r2SCAN predicts that HfFe₅ in F4̄3m, No. 216 (at 2.5 GPa) has a N(E) within ~0.2 eV of EF of 0.368 states/eV per atom, a near-EF spin polarization of -29.55 % and a maximum atom-resolved spin moment of 3.029 μB. PET-OMat-S (machine-learned potential) gives Ti₃VSi₄ in Pmmm, No. 47 a cell volume per atom of 14.2 Å^3/atom. HSEsol gives ferroelectric orthorhombic hafnium(IV) oxide (+2.4% shear strain between [100] and [010]) a calculated band gap of 5.88 eV. When HfO2 (phase not stated) is measured, the band gap is 6.0 eV (gate dielectric). LDA (VWN) predicts that Au₂CuPS₄ in I4̄, No. 82 (remark: doubtful: the gap is so narrow that the bands may be crossed or inverted) has a calculated minimum direct band gap of 0.322 eV. PBEsol gives MgHfCoGa in F-43m (on the lattice of MgHfRhGa) a minimum optical phonon frequency ω_min at the Γ point (imaginary modes negative) of 94.53 cm⁻¹. mBEEF gives BaCuGe in P6̄m2, No. 187 a cell volume per atom of 26.1 Å^3/atom. SevenNet-l3i5 (machine-learned potential) gives Lu₂Co₂Al in Immm, No. 71 a minimum optical phonon frequency ω_min at the Γ point (imaginary modes negative) of 81.24 cm⁻¹. rev-vdW-DF2 predicts that Al₂S₂Se in Immm, No. 71 has a cell volume per atom of 19.5 Å^3/atom. PBEsol gives In₃Al₂P₅ in Imm2, No. 44 a heat of formation of -0.35 eV per atom. r2SCAN predicts that La₃Sb₂Te in P3̄m1, No. 164 has a cell volume per atom of 35.0 Å^3/atom. HSEsol gives Ca4Mn4Sn3Ge in I4mm (remark: not the ground state) a net spin moment of 1.59 Bohr magnetons per atom. PBEsol predicts that RbAlSiO₄ in I4̄, No. 82 (remark: without LO-TO splitting) has a top zone-centre optical mode of 1032 cm⁻¹.